First-principles data

| Formula | Symmetry | Theory | Result |
|---|---|---|---|
| ZrNbSb | I4/mmm | r2SCAN | atomic volume 21.2 Å3/atom |
| LiClF2 | C2/c | r2SCAN | optical dielectric constant calculated with r2SCAN 2.49 |